Simulation summary

We ran HSE06 on r²SCAN geometries on an O atom (bonded to 1 In, 1 Ga and 1 Zn; 3.23 Å from the defect) at interstitial H (charge -1; as a hydroxyl; nearest metals Zn at 2.4 Å, In at 2.7 Å, Ga at 2.7 Å, Zn at 2.7 Å and In at 2.8 Å) in amorphous phase of In-Ga-Zn-O with 1:3:2 cation stoichiometry (remark: such values missed their lab check; a learned potential made the glass; metals trap two of the electrons, and in HSE06 such forms are almost never as stable as charge +1; includes a lasting rearrangement of the glass) and found that its C_Q (e²qQ/h) of ¹⁷O is 4.23 MHz.
We ran ωB97M-V//ωB97X-D3(BJ) on the dipolar dissociation (DD) channel e⁻ + SnCl2I2 → Cl⁻ + [SnClI2]⁺ + e⁻ (gas phase) (remark: not checked against measurements) and found that its reaction threshold energy from thermochemistry at 0 K is 7.86 eV.
When SiH3CH3 on Si-terminated Mo3Si(110) is calculated with detailed balance with unit sticking on RPBE//rev-vdW-DF2 (remark: the same calculation in rev-vdW-DF2 missed its lab check on binding energies), the lg(k_des/s⁻¹) at T = 200 °C is 9.2, the lg(k_des/s⁻¹) at T = 300 °C is 10.5 and the lg(k_des/s⁻¹) at T = 400 °C is 11.4.
When CH3NC(CH3)NCH2* on Al/Sc-terminated Al3Sc(111) is calculated with RPBE//rev-vdW-DF2 (remark: the same calculation in rev-vdW-DF2 missed its lab check on binding energies), the adsorption free energy in the harmonic approximation at 200 °C and 10 Pa is -0.24 eV, the adsorption free energy in the harmonic approximation at 300 °C and 10 Pa is 0.06 eV and the adsorption free energy in the harmonic approximation at 400 °C and 10 Pa is 0.35 eV.
We ran r²SCAN+rVV10 on the etch step *Al + *OH + HCl(g) → *Al-Cl + H2O(g) (HCl turning OH into H2O) on AlN(10-10), with one OH on each top Al and one H on each top N (0.93 nm² cell) (remark: the surface is metastable, as it has a lower form) and found that its zero-point energy correction to the reaction energy from separated reactants to separated products is 0.05 eV.
When the surface reaction of acac ligands with adsorbed N2H4 to adsorbed Hacac and NH2NH on Ir(111) (Hacac: acetylacetone (enol), acac: acetylacetonate) is calculated with optB88-vdW//rev-vdW-DF2 (remark: the same calculation in rev-vdW-DF2 missed its lab check), the energy barrier measured from the isolated adsorbed reactants is 0.16 eV.
We ran DD-RSH-CAM on a Mo_{i} center in FeSi-type RuSi in P213, cubic (remark: an unsure finite-size correction; a lower state may be missing; spin-orbit coupling matters here, and is left out; less sure for a partly filled d or f shell; a level near a band edge may be too shallow; a charge may not be stable; this method missed its lab check) and found that its charge-state transition level (3+/2+) referenced to the VBM is 0.00 eV and its charge-state transition level (3+/2+) under the CBM is 0.46 eV.
We ran ωB97M-V/SMD//B3LYP-D4 on the aqueous oxidation of the Ge-Sn bond of GeF3-SnH3 (a cluster model of GeSn) by H2O2 (3 further explicit waters, etchant at 1 mol/L, multistep oxidation) (remark: this method missed its lab check; the vibrations don't confirm a saddle) and found that its ΔE‡_el (separated reactants → TS1, Sn-O bond formation) is -16.6 kJ/mol.
When an C atom in an interstitial site of the asymmetric 70° (10 -6 -4 1)/(8 -6 -2 -9) GB in hcp Ru (site ranked 89 of 94 from the most stable by a learned potential, 0.99 solute atoms per nm²) is calculated with RPBE (remark: not checked against measurements), the segregation energy relative to the most stable bulk Ru site (negative = bound) is 0.48 eV.
We ran TASK on amorphous quaternary In-Ga-Zn-O oxide, In:Ga:Zn = 2:1:3 by atom count (remark: a learned potential made the glass; not checked against measurements) and found that its mean m_n* is 0.269 mₑ.
We ran LAK on r²SCAN geometries on an O atom (bonded to 2 In and 2 Zn; 2.94 Å from the defect) at an O vacancy holding one H (charge -1; as H on metal; the missing O was bonded to 3 In and 1 Ga; nearest metals In at 1.6 Å, In at 1.7 Å, In at 2.5 Å, In at 3.3 Å and In at 3.4 Å) in amorphous phase of In-Ga-Zn-O with 4:1:1 cation stoichiometry (remark: such values missed their lab check; a learned potential made the glass; it may ionize in a larger cell; metals trap two of the electrons, and in HSE06 such forms are almost never as stable as charge +1) and found that its C_Q (e²qQ/h) of ¹⁷O is -1.86 MHz.
We ran rev-vdW-DF2 on Ru(CO) adsorbed on Al-terminated RuAl(100) (remark: this method missed its lab check) and found that its formation energy referenced to solid Ru and gas-phase CH4, H2O and H2 is 2.01 eV.